Calculated properties

* GaAgP2S6 (C2, monoclinic): rVV10 bulk modulus 34 GPa
* PtMo3Ti4 (Pmmm, orthorhombic): PBEsol bulk modulus 197 GPa
* MnFr2I2Cl4 (I4/mmm, tetragonal): PBEsol bulk modulus 13 GPa
* ZrSnBr6 (R-3, rhombohedral): PET-OMAD-S (machine-learned potential) bulk modulus 16 GPa
* WCu3As2 (P-4m2, tetragonal): PET-OMat-S (machine-learned potential) bulk modulus 130 GPa
* Zn3Be2Se4Te (R3m, rhombohedral): PBEsol bulk modulus 66 GPa
* Sn2PbBeTe4 (P2/m, monoclinic): PET-OMAD-S (machine-learned potential) bulk modulus 48 GPa
* CaAgAsS4 (I-4, tetragonal): MACE-MPA-0 (machine-learned potential) bulk modulus 21 GPa
* GaInNAs (Pm, monoclinic): SevenNet-l3i5 (machine-learned potential) bulk modulus 70 GPa
* CuRuTa2 (Cmmm, orthorhombic): SevenNet-0 (machine-learned potential) (remark: doubtful: it relaxed to a cell whose proportions differ from the given one's by over 8%) bulk modulus 199 GPa
* CaMgIn2 (Fm-3m): SevenNet-l3i5 (machine-learned potential) bulk modulus 38 GPa
* Mg2CoZn3 (R-3m): HISS bulk modulus 91 GPa
* InCu4Sr (F-43m, cubic): SevenNet-0 (machine-learned potential) bulk modulus 79 GPa
* TaSr2NO3 (Cmcm, orthorhombic): PBEsol bulk modulus 138 GPa
* Na3PTe4 (I-43m, cubic): PBEsol bulk modulus 19 GPa
* GaLaLi2O4 (I-42m, tetragonal): GAM bulk modulus 85 GPa
* Sc4As3Se (Pm-3m): BEEF-vdW bulk modulus 82 GPa
* Cu2GeSeTe2 (Cmc21, orthorhombic): PET-OMat-S (machine-learned potential) bulk modulus 52 GPa
* MoScN3 (Cmcm, orthorhombic): PET-OMAD-S (machine-learned potential) bulk modulus 164 GPa
* B1 CdSe: PET-OMAD-S (machine-learned potential) bulk modulus 66 GPa [experimental value: bulk modulus 74 GPa (6-coordinate, high-pressure phase)]
* NaAlGeO4 (I-4): PBEsol bulk modulus 50 GPa
* CdAgLaAs2 (P3m1, trigonal): PET-OMat-S (machine-learned potential) bulk modulus 62 GPa
* In6CdZn2Y3 (C2/m, monoclinic): PBEsol bulk modulus 69 GPa
* Pt4YMg (F-43m, cubic): PET-OMat-S (machine-learned potential) bulk modulus 159 GPa
* GaZnBa2 (P4/mmm, tetragonal): PBEsol bulk modulus 27 GPa
* HfNb2Pt (P42/mmc): PET-OMat-S (machine-learned potential) bulk modulus 176 GPa
* Bi4Rh4Se3S (R3, rhombohedral): PBEsol bulk modulus 122 GPa
* LaNaSe2 (P-3m1, trigonal): PET-OMAD-S (machine-learned potential) bulk modulus 32 GPa
* AlNbZrC (P63mc, hexagonal): PBEsol bulk modulus 159 GPa
* HfCa4Ba2O8 (I4/mmm, tetragonal): PBEsol bulk modulus 94 GPa
* YTa2Ru3 (P4/mmm): PBEsol bulk modulus 179 GPa
* Mo3WIr2Ni2 (Fmm2): PBEsol bulk modulus 305 GPa